Computed values

wurtzite GaN co-doped with Ca (16.7% of cation sites) and Ti (16.7% of cation sites), (0001) film, equibiaxial strain 0%, one SQS realization, cell contents Ga32Ca8Ti8N48 / LDA (remark: not checked against measurements) / static relative permittivity εr normal to c at constant strain 12.06 / ε∥(0) for E ∥ c at fixed strain 14.23
the gas-phase oxidative addition MoHCp(CO)2 + NH3 → MoH2(NH2)Cp(CO)2 / PW6B95-D3(BJ)//ωB97X-D3(BJ) (remark: the same calculation in ωB97M-V missed its lab check on activation energies) / H(TS) − H(separated reactants) at 298 K on the singlet (S = 0) surface 28.1 kJ/mol
antipolar orthorhombic (Pbca) ZrO2 with Ta on 12.5% of the cation sites and compensating vacancies on 3.12% of the cation sites, stress-free, one quasi-random Zr27Ta4O64 cell / GGA-PBEsol (remark: not checked against measurements) / relative energy with respect to the ferroelectric Pca2_1 phase -10.2 meV per formula unit
reaction Al(hfac)(CH3)* → Al(CH3)* + hfac* on Cu(111), hfac: hexafluoroacetylacetonate / optB88-vdW//rev-vdW-DF2 (remark: this method puts whole depositions too far uphill) / ΔrE for separately adsorbed species 1.76 eV
the gas-phase dissociative ionization e⁻ + MoOClBr → MoOCl⁺ + Br + 2 e⁻ / r²SCAN-D4//ωB97X-D3(BJ) (remark: not checked against measurements) / thermodynamic energy threshold E_thr at 0 K 12.23 eV
a-InGaZnO (In:Ga:Zn = 3:1:1), H atom (of a hydroxyl; nearest O at 0.969 and 2.01 Å; its O has Zn at 1.95 Å (which has 4 O), Zn at 2.03 Å (4 O), In at 2.18 Å (5 O)) at interstitial H (charge -1; as a hydroxyl; nearest metals Zn at 2.3 Å, Zn at 2.5 Å, In at 2.5 Å, In at 2.8 Å and Ga at 3.0 Å) / r²SCAN (remark: such values missed their lab check, which had only other elements; a learned potential made the glass; metals trap two of the electrons, and in HSE06 such forms are almost never as stable as charge +1; includes a lasting rearrangement of the glass) / electric quadrupole coupling constant C_Q of the ²H nucleus 0.289 MHz / asymmetry ηQ of the quadrupole coupling tensor 0.02
wurtzite zinc oxide (P63mc), interstitial O, charge +1, spin 1/2, about C1 symmetry, nucleus: O with 1 O at 1.32 Å and 2 Zn at 2.07 Å, part of the defect and with the most spin, mean of 2 alike / r²SCAN on HSE06 geometries (remark: in a test radical the isotropic part was over 25% off the all-electron value) / ¹⁷O isotropic hyperfine coupling constant -57.8 MHz / ¹⁷O anisotropic HFCC A_aniso (A∥ = A_iso + 2A_aniso) -71.2 MHz
MoSi2 thermal ALD with alternating MoBr4 and SiH3Cl pulses, MoBr4 first, on Si-terminated tetragonal MoSi2(112), doses: 10 Pa for 2 s then 100 Pa for 10 s, with 5 s purges / a mean-field microkinetic model on optB88-vdW//rev-vdW-DF2 (worse than guessing on published processes) (remark: this model missed its lab check; growth from the precursor alone may be false; some by-products' volatility is assumed; self-limited growth, off the film's composition; the amount may depend on the film's assumed reach) / net Mo deposition per ALD cycle at 400 °C 3.9 atoms/nm² / net Si deposition per ALD cycle at 400 °C 2.2 atoms/nm²
N on O's site near the interface of amorphous Al2O3 on amorphous InGaZnO4, 2.5 Å into the amorphous InGaZnO4 from interface 1 / r²SCAN (remark: one site in one model; the glass itself may hold the carrier; includes a wider rearrangement of the stack; its depth differs with its charge; the same calculation in HSE06 missed its lab check) / thermodynamic charge-state transition energy (+3/+1) measured from the valence band top of amorphous InGaZnO4 0.86 eV
3C-SiC (F-43m), Al migration by the interstitial mechanism, path: the lowest for long-range travel, charge +3 / GGA-PBEsol (remark: not checked against measurements) / activation barrier for hopping 2.85 eV / migration volume (positive if pressure raises the barrier) 1.6 Å^3 / rate of change of the diffusion barrier with equibiaxial tensile strain in the (001) plane -29 meV/% / minimum strain derivative of the migration barrier over orientations, uniaxial stress along [110] (tensile strain positive) -57 meV/% / max. dE_m/dε over orientations (uniaxial stress ∥ [110], tensile ε > 0) 27 meV/%
ZnCl2⁻ + AsH3⁺ ion-pair channel of gas-phase ZnCl2(AsH3) under electron impact / CCSD(T)//ωB97X-D3(BJ) (remark: not checked against measurements) / thermodynamic energy threshold E_thr at 0 K 8.95 eV
gaseous SiMe2(OH), name: hydroxodimethylsilicon / PBE0-D3(BJ)//ωB97X-D3(BJ) (remark: not checked against measurements) / IE_v 7.41 eV / adiabatic ionization potential 6.21 eV / EA (vertical) 0.21 eV / EA (adiabatic) 0.78 eV / negative-ion vertical detachment energy 1.36 eV